According to r²SCAN+rVV10//rev-vdW-DF2, the reaction Mo(N(CH3)2)4* → Mo(N(CH3)2)3* + N(CH3)2* on Si-terminated tetragonal MoSi2(112) precovered with 15.7 Si per nm² (supercell area of 1.65 nm²) (remark: the same calculation in rev-vdW-DF2 missed its lab check on clean surfaces' barriers; the barrier may be too high, as the path starts above the reactants' lowest state; the search may have missed a lower arrangement of the layer; the layer is metastable) has an energy of the transition state relative to the gas-phase reactant of -2.52 eV.

According to DD-PBE0 on HSE06 geometries, P substituting for N (PN) in wurtzite AlN (P6_3mc) (charge +1, spin 1/2, about C3v symmetry, nucleus: Al with 3 N at 1.85 to 1.88 Å and 1 P at 2.22 Å, 2.22 Å from the atom with the most spin, mean of 3 alike) (remark: the isotropic part lacks core polarization) has an isotropic ²⁷Al hyperfine coupling a of -12.2 MHz and an axial ²⁷Al hyperfine coupling b (A∥ = a + 2b) of 1.56 MHz.

According to scalar-relativistic LDA, an isolated pair of neutral N and As atoms (lowest electronic state found, relative to the separate atoms) (remark: not checked against measurements) has an interaction energy (0.9 Å apart) of 55.63 eV, an interaction energy (1 Å apart) of 29.49 eV, an interaction energy (1.1 Å apart) of 13.27 eV, an interaction energy (1.2 Å apart) of 3.581 eV, an interaction energy (1.3 Å apart) of -1.943 eV and an interaction energy (1.4 Å apart) of -4.868 eV.

According to harmonic transition-state theory on rev-vdW-DF2, the conversion of Ru(PF3)* to PF3* and Ru* on the oxygen-covered (9.8 atoms/nm²) (0001) face of ruthenium (supercell area of 1.02 nm²) (remark: this method missed its lab check on clean surfaces' barriers; the layer rearranges into a higher form than its reference, and a lower one may exist; the barrier may be too high, as the path starts above the reactants' lowest state; the saddle has no imaginary mode on a rigid slab) has a log10 of the backward rate constant in s⁻¹ (300 °C, per site at unit coverages) of 2.8.

At the B2GP-PLYP-D3(BJ)//ωB97X-D3(BJ) level, dissociative electron attachment to gas-phase SiHClBrI yielding Cl⁻ and SiHBrI (remark: not checked against measurements) shows a thermochemical threshold energy at 0 K of 0.96 eV.

According to r²SCAN+rVV10, AlMe2(OiPr) adsorbed on bare anatase TiO2(101) (molecular adsorption, coverage 0.86 nm⁻²) has a deformation energy of the surface of 1.12 eV, a deformation energy of the adsorbate of 1.15 eV, an interaction energy of the deformed adsorbate and surface of -4.94 eV and a nonlocal dispersion term of the adsorption energy of -0.57 eV.

According to PBE0-D3(BJ)//ωB97X-D3(BJ), the gas-phase dissociative electron attachment e⁻ + Hdmae → (CH3)2NCHCH2OH + H⁻ (parent molecule: 2-dimethylaminoethanol) (remark: not checked against measurements) has a thermochemical threshold energy at 0 K of 3.12 eV.

According to transition-state theory on rev-vdW-DF2//r²SCAN+rVV10, the reaction BuSH → SBu* + H* (by S-H scission, opening one of the surface's Si-Si bonds; BuSH = butanethiol) on Si(100)-2×1 fully covered by H–Si–Si–NH2 dimers with the same orientation along the row (at a gas pressure of 10 Pa, in a 1.18 nm² simulation cell) (remark: this method missed its lab check on sticking probabilities; with estimated vibrations) has a log10 of the rate constant of the reaction from the adsorbed state in s⁻¹ (250 °C) of -4.6.

At the a mean-field microkinetic model on r²SCAN+rVV10//rev-vdW-DF2 (worse than guessing on published processes) level, thermal ALD of NbSi2 on Si-terminated NbSi2(10-12) from Nb(CH3O)5, then SiH4, then H2 (doses: 10 Pa for 2 s then 100 Pa for 10 s then 100 Pa for 10 s, with 5 s purges) (remark: this model missed its lab check; growth from the precursor alone may be false; the model has no sink for the precursor's carbon, so any that stays limits growth; saturation is unsure, as dense layers rebuild the surface; no growth of NbSi2, with solid SiO2 favoured; that may be false, as this functional puts deposition too far uphill; a gap in growth may be false, as a full layer can jam in the model) shows a net Nb growth per cycle (300 °C) of 0.00 atoms/nm², a net Si growth per cycle (300 °C) of 0.00 atoms/nm², a net Nb growth per cycle (400 °C) of 0.00 atoms/nm² and a net Si growth per cycle (400 °C) of 0.00 atoms/nm².

At the rev-vdW-DF2 level, the intermediate structure of antiparallel bilayer PtSe2 halfway between its AbC-AcB and AbC-BaC states (sites labeled bottom to top, uppercase for anions, carriers induced equally by top and bottom gates, Fermi-Dirac occupations at 300 K, frozen geometry) (remark: not checked against measurements) shows an electronic free energy relative to AbC AcB stacking with 3×10¹³ holes per cm² of 31.73 meV per unit cell, an electronic free energy relative to AbC AcB stacking with 1×10¹³ holes per cm² of 30.94 meV per unit cell, an electronic free energy relative to AbC AcB stacking with 0.3×10¹³ holes per cm² of 30.58 meV per unit cell, an electronic free energy relative to AbC AcB stacking with no carriers of 30.42 meV per unit cell, an electronic free energy relative to AbC AcB stacking with 0.3×10¹³ electrons per cm² of 30.33 meV per unit cell and an electronic free energy relative to AbC AcB stacking with 1×10¹³ electrons per cm² of 30.13 meV per unit cell.

At the r²SCAN level, scandium-doped wurtzite AlN (50% of cation sites) ((0001) thin film under -2% biaxial strain, one quasirandom Al24Sc24N48 supercell, monodomain state) (remark: not checked against measurements) shows an elastic constant C11 of 293 GPa, an elastic constant C12 of 160 GPa, an elastic constant C13 of 139 GPa, an elastic constant C33 of 175 GPa and an elastic constant C44 of 93 GPa.

At the r²SCAN level, an H atom (neighbours Ga at 1.71 Å (which has 4 O), Zn at 1.82 Å (4 O), Zn at 1.89 Å (4 O); nearest O at 2.52 and 2.56 Å) at an O vacancy holding one H (charge +1; as H on metal; the missing O was bonded to 1 In, 1 Ga and 2 Zn; nearest metals Zn at 1.7 Å, Zn at 1.8 Å, Ga at 2.1 Å, In at 3.0 Å and Zn at 3.2 Å) in a-InGaZnO4 (cooling rate 3 K/ps) (remark: such values missed their lab check, which had only other elements; a learned potential made the glass; includes a lasting rearrangement of the glass) shows a quadrupole coupling C_Q of ²H of 0.055 MHz and a field-gradient asymmetry η of 0.65.

At the HSE level, wurtzite AlN with 25% Mg and 25% Zr on the cation sublattice (0 GPa, Al24Mg12Zr12N48 quasirandom supercell, single configuration) (remark: the same calculation in r2SCAN+rVV10 missed its lab check) shows an optical permittivity perpendicular to c of 4.96 and an optical permittivity along c of 5.19.

According to PBEsol ΔSCF on r²SCAN+rVV10 geometries, a surface O atom (bonded to 2 Si, and to Al of the adsorbate; 0.6 Å below the adsorbate-free surface's top heavy atom) beside intact adsorbed AlMe2Cl on surface of dried amorphous SiO2, with exposed Si atoms under strain and 1.4 free OH per square nanometre (adsorption density 0.69 nm⁻²) (remark: its lab check passed, but had no case like this; one small patch, and a learned potential made the glass; the surface is metastable, as it has a lower form; at best metastable, as a reacted form is lower) has a core-level O 1s binding energy (from the vacuum level of the adsorbate-free surface, calibrated to one measured line) of 537.91 eV and a core-level O 1s binding-energy shift (relative to the substrate's own line) of -0.27 eV.

According to r²SCAN, an O atom (bonded to 3 In and 1 Zn; 3.77 Å from the defect) at interstitial H (charge -1; as a hydroxyl; nearest metals In at 2.6 Å, In at 2.6 Å, Zn at 2.7 Å, Zn at 2.8 Å and Zn at 3.0 Å) in amorphous 2:1:2 indium-gallium-zinc oxide (remark: not checked against measurements; a learned potential made the glass; it may ionize in a larger cell; metals trap two of the electrons, and in HSE06 such forms are almost never as stable as charge +1; includes a lasting rearrangement of the glass; without the cell's charged background, about 0.2 eV higher per unit of positive charge; with the core hole its sign may differ) has an initial-state O 1s binding-energy shift (relative to its element's mean in the defect-free film) of 0.26 eV and an initial-state O 1s binding-energy shift (relative to the same atom without the defect) of 0.11 eV.

At the r²SCAN+rVV10 on rescaled rev-vdW-DF2 geometries level, the MnP-type RhSi(011) slab in which one Rh atom 0.8 Å below the Si-terminated surface is replaced by Ag (crystal axes b, a, c in order of increasing length) (remark: the same calculation in rev-vdW-DF2 missed its lab check on pure metals) shows a substitution energy (Ag taken from solid Ag, Rh returned to solid Rh) of 1.68 eV and a segregation energy (from the like site 3.3 Å deep, negative if this site is favored) of -0.55 eV.

According to RPBE//rev-vdW-DF2, HN(CH3)2 adsorbed on Si-terminated IrSi(011) (axes b < a < c) (remark: the same calculation in rev-vdW-DF2 missed its lab check on binding energies) has a harmonic free energy of adsorption at 10 Pa (200 °C) of 0.43 eV, a harmonic free energy of adsorption at 10 Pa (300 °C) of 0.68 eV and a harmonic free energy of adsorption at 10 Pa (400 °C) of 0.93 eV.

According to HSE, nitrogen on oxygen's site with extra fluorine near the interface of amorphous SiO2 on amorphous InGaZnO4, model 2 (3.5 Å into the a-InGaZnO4 from interface 1) (remark: one site in one model; includes a wider rearrangement of the stack; an unsure charge correction; not checked against measurements) has a binding energy (positive if bound) relative to a free F atom (Fermi level at the VBM of amorphous InGaZnO4) of 10.74 eV and a binding energy (positive if bound) relative to a free F atom (Fermi level at mid-gap of amorphous InGaZnO4) of 6.66 eV.

According to r²SCAN+rVV10, MoCl5 adsorbed on a-Si2N2O surface with 1.7 NH2 nm⁻², 3.4 OH nm⁻² and 3.4 NH nm⁻² (surface cell area 1.18 nm²) (remark: not checked against measurements; includes a surface proton's move; one patch of a glass that a learned potential made; the slab has a lower form) has a molecular adsorption energy (negative if bound) of -1.47 eV.

At the r²SCAN level, monoclinic (P21/c) ZrO2 with Si on 3.12% of the cation sites (stress-free, one quasi-random Zr31SiO64 cell) (remark: not checked against measurements) shows a shortest edge of the pseudocubic cell of 5.147 Å, a middle edge of the pseudocubic cell of 5.185 Å and a longest edge of the pseudocubic cell of 5.361 Å.

According to HSE06 on r²SCAN+rVV10 geometries, polar orthorhombic Hf0.5Zr0.5O2 (space group 29) with cation-site Mg at 3.12% and compensating O vacancies on 1.56% of the O sublattice (stress-free boundary conditions, one quasirandom Zr16Hf15MgO63 simulation cell, whole-cell polarization switching that swaps polar and spacer layers) (remark: another path to the same state is lower) has a calculated band gap (at the transition state) of 5.46 eV.

At the B2GP-PLYP-D3(BJ)//ωB97X-D3(BJ) level, the gas-phase dissociation tmeda → (CH3)2NCH2CH2N(CH2)CH3 + H (parent molecule: tetramethylethylenediamine) (remark: not checked against measurements) shows a bond dissociation energy at 0 K of 3.78 eV.

At the GGA-PBEsol level, the Σ5 (001) twist grain boundary in fcc Cu (remark: not checked against measurements) shows a work of separation of 2.80 J/m².

At the rev-vdW-DF2 level, F substituting for one Si atom in the top layer of Si/Ti-terminated TiSi(210) (axes b < c < a, F relaxes off the site) shows a height of F above the clean surface's top atoms of 0.65 Å, a displacement of F from the lattice site of 1.43 Å, a distance from F to the nearest Ti of 1.99 Å, a Bader charge of F of -0.76 e and a largest displacement of a host atom of 0.18 Å.

At the vdW-DF2 level, Si(CH3)3Cl(ads) on clean W(110) (molecular adsorption, coverage 0.88 nm⁻²) (remark: at best metastable, as a reacted form is lower in r2SCAN+rVV10) shows a shortest bond from adsorbate Cl to surface W of 3.01 Å.

At the HSE level, polar orthorhombic (Pca21) ZrO2 with Si on 6.25% of the cation sites and uncompensated vacancies on 3.12% of the O sites (stress-free, one quasi-random Zr30Si2O62 cell) (remark: not checked against measurements) shows a Hill bulk modulus of 190 GPa and a Hill shear modulus of 85 GPa.

According to r²SCAN+rVV10, a free-standing α-Ga2O3(0001) thin film (corundum, R-3c, 8 cation layers) (indices in the a, b, c = 5.0, 5.0, 13.4 Å setting, adsorbate-free) (remark: the same calculation in HSE06 missed its lab check; the k-mesh can miss a band edge) has an ionisation energy (from the bulk band edge, mean of both faces) of 7.21 eV.

According to LDA, polar orthorhombic Hf0.5Zr0.5O2 (space group 29) with cation-site Y at 6.25% and compensating O vacancies on 1.56% of the O sublattice (polar-phase (111) in-plane lattice, ε_∥ = -3%, this phase in its lowest-energy epitaxial orientation, single quasirandom Hf15Zr15Y2O63 supercell) (remark: not checked against measurements) has an energy relative to the polar Pca21 film of -1.1 meV per formula unit.

According to HSE, Ni in an interstitial position (Ni_{i}) in baddeleyite-type HfO2 (charge +3, spin 1/2, about C1 symmetry, nucleus: Hf with 7 O at 2.02 to 2.23 Å and 1 Ni at 2.56 Å, 2.56 Å from the atom with the most spin) has a net spin on the atom (in its Voronoi cell) of -0.002 electrons and a net d spin on the atom (in its PAW sphere) of -0.001 electrons.

According to r²SCAN + Boltzmann transport with electron-phonon scattering, CrB-type SrSi (c < a < b setting) (remark: this method missed its lab check on Hall coefficients for a constant mean free path; so anisotropic that a polycrystal's value can lie far from the mean; the functionals disagree on the Hall coefficient's sign) has an ordinary weak-field Hall coefficient at 295 K (negative if electron-like) (field along a) of -18.5 ×10⁻¹⁰ m³/C, an ordinary weak-field Hall coefficient at 295 K (negative if electron-like) (field along b) of 24.5 ×10⁻¹⁰ m³/C, an ordinary weak-field Hall coefficient at 295 K (negative if electron-like) (field along c) of -2.34 ×10⁻¹⁰ m³/C and an ordinary weak-field Hall coefficient at 295 K (negative if electron-like) (averaged over directions) of 1.23 ×10⁻¹⁰ m³/C.

At the HSE06 + Boltzmann transport with a constant relaxation time level, B33 NiTi (crystal structure from r2SCAN, cell edges a, c, b in order of increasing length) (remark: the same calculation in r2SCAN missed its lab check on Hall coefficients for a constant mean free path) shows an ordinary weak-field Hall coefficient at 295 K (negative if electron-like) (field along a) of -7.30 ×10⁻¹⁰ m³/C, an ordinary weak-field Hall coefficient at 295 K (negative if electron-like) (field along b) of 1.07 ×10⁻¹⁰ m³/C, an ordinary weak-field Hall coefficient at 295 K (negative if electron-like) (field along c) of -5.35 ×10⁻¹⁰ m³/C and an ordinary weak-field Hall coefficient at 295 K (negative if electron-like) (averaged over directions) of -3.86 ×10⁻¹⁰ m³/C.

At the r²SCAN on r²SCAN+rVV10 geometries level, an N atom (bonded to 2 C and Ti) of intact adsorbed Ti(NMe2)4 on bare Mo(110) (coverage 0.89 per nm²) shows a Bader charge of N (ground state) of -1.23 e.